Calculated properties

the La-Mg-Zn compound LaMg9Zn2 [I4_1/amd] was studied in r²SCAN, where its absorption cross section per particle volume (C_abs/V) for a small sphere immersed in water, 400 to 700 nm equals 12 μm²/μm³ and its absorption cross section per particle volume (C_abs/V) for a small sphere immersed in water, 700 to 1350 nm equals 2.5 μm²/μm³. Within r²SCAN+rVV10, C3H10I3NO3Pb [C2] is found to have an average partial charge on nitrogen by Bader partitioning of -1.14 e, an average partial charge on hydrogen by Bader partitioning of 0.36 e, an average partial charge on lead by Bader partitioning of 1.02 e, an average partial charge on carbon by Bader partitioning of 0.67 e, an average partial charge on oxygen by Bader partitioning of -1.24 e and an average partial charge on iodine by Bader partitioning of -0.58 e. sodium plutonium tin selenide (Na2PuSn3Se6) [C2/m] was studied in r²SCAN+rVV10, where its net magnetic moment μ equals 0.00 μB per atom. Within r²SCAN+U, thallium indium plutonium chloride (TlInPuCl6) [Pc] is found to have a spin splitting between the valence band edges of 0.09 eV and an opposite-spin conduction band edge above the CBM of 1.10 eV. Within r²SCAN, HoMoC2 [Pnma] is found to have a DOS(EF) of 0.34 per eV per atom. Pt2AuZn6 [C2/m] was studied in r²SCAN, where its absorptive part of the interband relative permittivity at 0.5 eV equals 75, its absorptive part of the interband relative permittivity at 0.75 eV equals 58, its absorptive part of the interband relative permittivity at 1 eV equals 39, its absorptive part of the interband relative permittivity at 1.25 eV equals 29, its absorptive part of the interband relative permittivity at 1.5 eV equals 21 and its absorptive part of the interband relative permittivity at 2 eV equals 16. europium bismuth vanadium oxide (EuBiVO5) [P-1] was studied in r²SCAN, where its theoretical E_gap equals 0.00 eV. NiRuSb4 [P2/m] was studied in r²SCAN, where its product of resistivity and electron mean free path along the least favourable axis equals 68.4 ×10⁻¹⁶ Ω m². Within r²SCAN shifted to the HSE06 gap, rubidium potassium indium oxide (Rb4K2In2O5) [C2/m] is found to have a theoretical blueshift of the absorption onset from the bandgap of 0.04 eV, an optical absorption edge at 10 μm⁻¹ (direct transitions only) of 2.69 eV, an α at 589 nm (direct transitions only) of 0.00 per μm and a limiting efficiency of a 0.5-micrometre-thick solar cell based on the direct absorption spectrum of 10.3 %. Within r²SCAN, tin vanadium oxide (SnV2O6) [P-31m] is found to have a C11 of 387 GPa, a C12 of 148 GPa, a C13 of 162 GPa, a C33 of 312 GPa, a C44 of 126 GPa and a C15 of 4.7 GPa. 6H-perovskite Ba3TiIr2O9 was studied in r²SCAN, where its μ_0M_s equals 0.12 T and its spin polarization at the Fermi level equals -95 %. Within r²SCAN+rVV10, MgGe3Br8 [R-3m] is found to have an unsigned quadrupole coupling constant (QCC) of Ge of 3.56 MHz and a highest pure quadrupole resonance frequency of germanium of 0.592 MHz. Within r²SCAN, CuFeAlSe4 [P4122] is found to have an occupied Se 4p band centre relative to EF of -3.43 eV. Within r²SCAN+rVV10, C20H20CdN2O8 [P-1] is found to have a C24 of -0.2 GPa, a C25 of -0.2 GPa, a C26 of -1.7 GPa, a C34 of 22.3 GPa, a C35 of -9.8 GPa and a C36 of -5.7 GPa. Within r²SCAN, sodium palladium neptunium selenide (NaPdNp2Se4) [Cmcm] is found to have a Pd-projected spin moment magnitude from a calculation with spin-orbit coupling of 0.17 μB, a Np-projected spin moment magnitude from a calculation with spin-orbit coupling of 3.38 μB and a total spin magnetization with SOC of 6.86 μB per formula unit. sodium palladium phosphide (Na6PdP2) [R-3m] was studied in r²SCAN, where its average partial charge on sodium by Bader partitioning equals 0.78 e, its average partial charge on palladium by Bader partitioning equals -0.92 e and its average partial charge on phosphorus by Bader partitioning equals -1.87 e. CsMgAsO4 [R-3] was studied in r²SCAN, where its K/μ equals 1.90, its P-wave velocity VP equals 4.47 km/s, its transverse acoustic velocity equals 2.48 km/s, its average sound velocity equals 2.77 km/s, its Debye characteristic temperature equals 322 K and its κ_min equals 0.80 W/(m K). Hf2Co [I4/mcm] was studied in r²SCAN, where its C11 equals 190 GPa, its C12 equals 157 GPa, its C13 equals 67.6 GPa, its C33 equals 219 GPa, its C44 equals 40.4 GPa and its C66 equals 50.6 GPa. tetragonal Al2S3 was studied in HSE, where its theoretical E_gap equals 2.59 eV. When Al2S3 (wurtzite) is measured, the band gap is 4.1 eV (298 K). ZnSe2O5 [C2/c] was studied in r²SCAN, where its shear elastic modulus equals 26.1 GPa, its elastic modulus equals 67.1 GPa, its lateral contraction ratio ν equals 0.28, its density ρ equals 4.70 g cm⁻³, its bulk modulus (K) equals 45.4 GPa and its A^U equals 1.3. Within r²SCAN, the Lu-Pd-Cu-Cd compound LuPdCuCd [F-43m] is found to have an unscreened plasma frequency of 6.65 eV, a square root of the mean-square Fermi velocity of 7.95 ×10⁵ m/s and a figure of merit ρ0λ of 9.20 ×10⁻¹⁶ Ω m². Within r²SCAN, barium strontium gallium silicide (Ba2SrGa2Si2) [Immm] is found to have a formation energy per atom of -0.56 eV/atom. zinc cobalt plutonium oxide (ZnCoPu2O8) [Cmmm] was studied in r²SCAN+U shifted to the HSE06 gap, where its refractive index na at 589 nm equals 2.77, its refractive index nb at 589 nm equals 2.44 and its refractive index nc at 589 nm equals 3.34. In3(BF4)F2 [Cmcm] was studied in r²SCAN+rVV10, where its average QTAIM atomic volume of In equals 31.0 Å3, its average QTAIM atomic volume of B equals 1.0 Å3 and its average QTAIM atomic volume of F equals 15.4 Å3.